First-principles data

| compound | symmetry | method | remark | result |
|---|---|---|---|---|
| Ga3ZnON3 | P3m1 | HSE06 hybrid DFT | - | complexity factor of the electrons in HSE06 1; electron mass in HSE06, in the lightest direction 0.20 mₑ; electron mass in HSE06, in the heaviest direction 0.23 mₑ; least vertical distance from the electrons' band to the next, near its edge, in HSE06 2.31 eV; assured complexity factor of the electrons in HSE06 1; assured density-of-states mass of the electrons in HSE06 0.22 mₑ |
| GaGeSe | P3m1 | HSE06 hybrid DFT | - | complexity factor of the electrons in HSE06 0.9; electron mass in HSE06, in the lightest direction 0.12 mₑ; electron mass in HSE06, in the heaviest direction 0.13 mₑ; least vertical distance from the electrons' band to the next, near its edge, in HSE06 1.05 eV; assured complexity factor of the electrons in HSE06 0.9; assured density-of-states mass of the electrons in HSE06 0.12 mₑ |
| ScSb3Te6 | R-3m | HSE06 hybrid DFT | - | complexity factor of the electrons in HSE06 3.1; electron mass in HSE06, in the lightest direction 0.28 mₑ; electron mass in HSE06, in the heaviest direction 9.02 mₑ; least vertical distance from the electrons' band to the next, near its edge, in HSE06 0.01 eV; assured complexity factor of the electrons in HSE06 3.1; assured density-of-states mass of the electrons in HSE06 0.86 mₑ |
| PbSe | I41/amd | HSE06 hybrid DFT | - | complexity factor of the electrons in HSE06 4.4; electron mass in HSE06, in the lightest direction 0.14 mₑ; electron mass in HSE06, in the heaviest direction 0.26 mₑ; least vertical distance from the electrons' band to the next, near its edge, in HSE06 0.13 eV; assured complexity factor of the electrons in HSE06 4.1; assured density-of-states mass of the electrons in HSE06 0.39 mₑ |
| In3AsS3 | Cm | HSE06 hybrid DFT | - | complexity factor of the electrons in HSE06 1; electron mass in HSE06, in the lightest direction 0.14 mₑ; electron mass in HSE06, in the heaviest direction 0.22 mₑ; least vertical distance from the electrons' band to the next, near its edge, in HSE06 1.05 eV; assured complexity factor of the electrons in HSE06 1; assured density-of-states mass of the electrons in HSE06 0.16 mₑ |
| ordered Ga0.5Al0.5Ge0.5Si0.5As | P63mc | HSE06 hybrid DFT | - | complexity factor of the electrons in HSE06 14.5; electron mass in HSE06, in the lightest direction 0.30 mₑ; electron mass in HSE06, in the heaviest direction 0.66 mₑ; least vertical distance from the electrons' band to the next, near its edge, in HSE06 0.00 eV; assured complexity factor of the electrons in HSE06 14.5; assured density-of-states mass of the electrons in HSE06 2.17 mₑ |
| β-In2Se3 | R-3m | HSE06 hybrid DFT | - | complexity factor of the electrons in HSE06 3.2; electron mass in HSE06, in the lightest direction 0.21 mₑ; electron mass in HSE06, in the heaviest direction 0.23 mₑ; least vertical distance from the electrons' band to the next, near its edge, in HSE06 2.89 eV; assured complexity factor of the electrons in HSE06 3.2; assured density-of-states mass of the electrons in HSE06 0.50 mₑ |
| GaZnAsS | R3m | HSE06 hybrid DFT | - | complexity factor of the electrons in HSE06 0.9; electron mass in HSE06, in the lightest direction 0.14 mₑ; electron mass in HSE06, in the heaviest direction 0.15 mₑ; least vertical distance from the electrons' band to the next, near its edge, in HSE06 0.58 eV; assured complexity factor of the electrons in HSE06 0.9; assured density-of-states mass of the electrons in HSE06 0.14 mₑ |
| SnAlBeP3 | Imm2 | HSE06 hybrid DFT | - | complexity factor of the electrons in HSE06 2.7; electron mass in HSE06, in the lightest direction 0.27 mₑ; electron mass in HSE06, in the heaviest direction 0.44 mₑ; least vertical distance from the electrons' band to the next, near its edge, in HSE06 0.26 eV; assured complexity factor of the electrons in HSE06 2.7; assured density-of-states mass of the electrons in HSE06 0.69 mₑ |
| SrSe2 | P63/mmc | HSE06 hybrid DFT | - | complexity factor of the electrons in HSE06 0.9; electron mass in HSE06, in the lightest direction 0.78 mₑ; electron mass in HSE06, in the heaviest direction 0.81 mₑ; least vertical distance from the electrons' band to the next, near its edge, in HSE06 1.06 eV; assured complexity factor of the electrons in HSE06 0.9; assured density-of-states mass of the electrons in HSE06 0.75 mₑ |
| Y4C3 | I-43d | HSE06 hybrid DFT | - | complexity factor of the electrons in HSE06 3.1; electron mass in HSE06, in the lightest direction 0.33 mₑ; electron mass in HSE06, in the heaviest direction 0.33 mₑ; least vertical distance from the electrons' band to the next, near its edge, in HSE06 0.00 eV; assured complexity factor of the electrons in HSE06 3.1; assured density-of-states mass of the electrons in HSE06 0.71 mₑ |
| CdInPS | R3m | HSE06 hybrid DFT | - | complexity factor of the electrons in HSE06 0.9; electron mass in HSE06, in the lightest direction 0.13 mₑ; electron mass in HSE06, in the heaviest direction 0.13 mₑ; least vertical distance from the electrons' band to the next, near its edge, in HSE06 1.2 eV; assured complexity factor of the electrons in HSE06 0.9; assured density-of-states mass of the electrons in HSE06 0.12 mₑ |
| orthorhombic GeSe | - | HSE06 hybrid DFT | - | complexity factor of the electrons in HSE06 4.6; electron mass in HSE06, in the lightest direction 0.11 mₑ; electron mass in HSE06, in the heaviest direction 0.89 mₑ; least vertical distance from the electrons' band to the next, near its edge, in HSE06 0.09 eV; assured complexity factor of the electrons in HSE06 3.9; assured density-of-states mass of the electrons in HSE06 0.61 mₑ |
| Ba2GeSb4S10 | P42/mbc | HSE06 hybrid DFT | - | complexity factor of the electrons in HSE06 1; electron mass in HSE06, in the lightest direction 0.38 mₑ; electron mass in HSE06, in the heaviest direction 0.64 mₑ; least vertical distance from the electrons' band to the next, near its edge, in HSE06 0.33 eV; assured complexity factor of the electrons in HSE06 1; assured density-of-states mass of the electrons in HSE06 0.43 mₑ |
| Ga2HgSi6S2 | P-3m1 | HSE06 hybrid DFT | - | complexity factor of the electrons in HSE06 4.4; electron mass in HSE06, in the lightest direction 0.30 mₑ; electron mass in HSE06, in the heaviest direction 0.39 mₑ; least vertical distance from the electrons' band to the next, near its edge, in HSE06 0.04 eV; assured complexity factor of the electrons in HSE06 1; assured density-of-states mass of the electrons in HSE06 0.23 mₑ |
| GaAlSi2As2 | P63mc | HSE06 hybrid DFT | - | complexity factor of the electrons in HSE06 14.3; electron mass in HSE06, in the lightest direction 0.28 mₑ; electron mass in HSE06, in the heaviest direction 0.93 mₑ; least vertical distance from the electrons' band to the next, near its edge, in HSE06 0.00 eV; assured complexity factor of the electrons in HSE06 14.3; assured density-of-states mass of the electrons in HSE06 2.15 mₑ |
| AlMnSi | P4/nmm | HSE06 hybrid DFT | - | complexity factor of the electrons in HSE06 7.5; electron mass in HSE06, in the lightest direction 1.29 mₑ; electron mass in HSE06, in the heaviest direction 1.66 mₑ; least vertical distance from the electrons' band to the next, near its edge, in HSE06 0.65 eV; assured complexity factor of the electrons in HSE06 4.4; assured density-of-states mass of the electrons in HSE06 4.35 mₑ |
| HfSeS | P3m1 | HSE06 hybrid DFT | - | complexity factor of the electrons in HSE06 7; electron mass in HSE06, in the lightest direction 0.43 mₑ; electron mass in HSE06, in the heaviest direction 2.58 mₑ; least vertical distance from the electrons' band to the next, near its edge, in HSE06 2.71 eV; assured complexity factor of the electrons in HSE06 7; assured density-of-states mass of the electrons in HSE06 2.15 mₑ |
| GaZnON | P3m1 | HSE06 hybrid DFT | - | complexity factor of the electrons in HSE06 1; electron mass in HSE06, in the lightest direction 0.21 mₑ; electron mass in HSE06, in the heaviest direction 0.24 mₑ; assured complexity factor of the electrons in HSE06 1; assured density-of-states mass of the electrons in HSE06 0.22 mₑ; least vertical distance from the electrons' band to the next, near its edge, in HSE06, up to 5 eV 3.62 eV |
| Zn4In2O7 | P63/mmc | HSE06 hybrid DFT | - | complexity factor of the electrons in HSE06 0.9; electron mass in HSE06, in the lightest direction 0.27 mₑ; electron mass in HSE06, in the heaviest direction 0.31 mₑ; least vertical distance from the electrons' band to the next, near its edge, in HSE06 0.07 eV; assured complexity factor of the electrons in HSE06 0.9; assured density-of-states mass of the electrons in HSE06 0.27 mₑ |
| Sm2O2Te | I4/mmm | HSE06 hybrid DFT | without spin-orbit coupling | complexity factor of the electrons in HSE06 3; electron mass in HSE06, in the lightest direction 1.66 mₑ; least vertical distance from the electrons' band to the next, near its edge, in HSE06 1.41 eV; assured complexity factor of the electrons in HSE06 3; assured density-of-states mass of the electrons in HSE06 5.15 mₑ; least vertical distance from the electrons' band to the next, near its edge, in HSE06, up to 5 eV 1.41 eV |
| AlScO3 | C2/m | HSE06 hybrid DFT | - | complexity factor of the electrons in HSE06 1.6; electron mass in HSE06, in the lightest direction 0.81 mₑ; electron mass in HSE06, in the heaviest direction 8.71 mₑ; least vertical distance from the electrons' band to the next, near its edge, in HSE06 0.27 eV; assured complexity factor of the electrons in HSE06 1.6; assured density-of-states mass of the electrons in HSE06 1.82 mₑ |
| InAsSe3 | P3m1 | HSE06 hybrid DFT | - | complexity factor of the electrons in HSE06 1.3; electron mass in HSE06, in the lightest direction 0.17 mₑ; electron mass in HSE06, in the heaviest direction 0.43 mₑ; least vertical distance from the electrons' band to the next, near its edge, in HSE06 0.93 eV; assured complexity factor of the electrons in HSE06 1.1; assured density-of-states mass of the electrons in HSE06 0.21 mₑ |
| ZnBeC | F-43m | HSE06 hybrid DFT | - | complexity factor of the electrons in HSE06 3.4; electron mass in HSE06, in the lightest direction 0.34 mₑ; electron mass in HSE06, in the heaviest direction 0.34 mₑ; least vertical distance from the electrons' band to the next, near its edge, in HSE06 2.38 eV; assured complexity factor of the electrons in HSE06 3.4; assured density-of-states mass of the electrons in HSE06 0.76 mₑ |
| Ag2S3 | Fdd2 | HSE06 hybrid DFT | - | complexity factor of the electrons in HSE06 2.3; electron mass in HSE06, in the lightest direction 0.45 mₑ; electron mass in HSE06, in the heaviest direction 1.84 mₑ; least vertical distance from the electrons' band to the next, near its edge, in HSE06 0.01 eV; assured complexity factor of the electrons in HSE06 2.3; assured density-of-states mass of the electrons in HSE06 1.12 mₑ |
| GaSi4As | P63mc | HSE06 hybrid DFT | - | complexity factor of the electrons in HSE06 10.6; electron mass in HSE06, in the lightest direction 0.25 mₑ; electron mass in HSE06, in the heaviest direction 0.75 mₑ; least vertical distance from the electrons' band to the next, near its edge, in HSE06 0.03 eV; assured complexity factor of the electrons in HSE06 10.6; assured density-of-states mass of the electrons in HSE06 1.57 mₑ |
| InZn3NS3 | R3m | HSE06 hybrid DFT | - | complexity factor of the electrons in HSE06 0.9; electron mass in HSE06, in the lightest direction 0.18 mₑ; electron mass in HSE06, in the heaviest direction 0.19 mₑ; least vertical distance from the electrons' band to the next, near its edge, in HSE06 2.68 eV; assured complexity factor of the electrons in HSE06 0.9; assured density-of-states mass of the electrons in HSE06 0.18 mₑ |
| PtGeIrAsS2 | Pca21 | HSE06 hybrid DFT | - | complexity factor of the electrons in HSE06 1.7; electron mass in HSE06, in the lightest direction 0.80 mₑ; electron mass in HSE06, in the heaviest direction 2.88 mₑ; least vertical distance from the electrons' band to the next, near its edge, in HSE06 0.16 eV; assured complexity factor of the electrons in HSE06 1; assured density-of-states mass of the electrons in HSE06 1.07 mₑ |
| GeSiAs2 | Cm | HSE06 hybrid DFT | - | complexity factor of the electrons in HSE06 3.4; electron mass in HSE06, in the lightest direction 0.21 mₑ; electron mass in HSE06, in the heaviest direction 1.59 mₑ; least vertical distance from the electrons' band to the next, near its edge, in HSE06 0.57 eV; assured complexity factor of the electrons in HSE06 3.4; assured density-of-states mass of the electrons in HSE06 0.83 mₑ |
| TiBi2O5 | Cmc21 | HSE06 hybrid DFT | - | complexity factor of the electrons in HSE06 1; electron mass in HSE06, in the lightest direction 0.49 mₑ; electron mass in HSE06, in the heaviest direction 1.44 mₑ; least vertical distance from the electrons' band to the next, near its edge, in HSE06 0.36 eV; assured complexity factor of the electrons in HSE06 1; assured density-of-states mass of the electrons in HSE06 0.66 mₑ |
| Cd4OS3 | Pmn21 | HSE06 hybrid DFT | - | complexity factor of the electrons in HSE06 1; electron mass in HSE06, in the lightest direction 0.16 mₑ; electron mass in HSE06, in the heaviest direction 0.18 mₑ; least vertical distance from the electrons' band to the next, near its edge, in HSE06 1.66 eV; assured complexity factor of the electrons in HSE06 1; assured density-of-states mass of the electrons in HSE06 0.17 mₑ |
| GeSeS | Pmmn | HSE06 hybrid DFT | - | complexity factor of the electrons in HSE06 1; electron mass in HSE06, in the lightest direction 0.16 mₑ; electron mass in HSE06, in the heaviest direction 0.27 mₑ; least vertical distance from the electrons' band to the next, near its edge, in HSE06 0.82 eV; assured complexity factor of the electrons in HSE06 1; assured density-of-states mass of the electrons in HSE06 0.21 mₑ |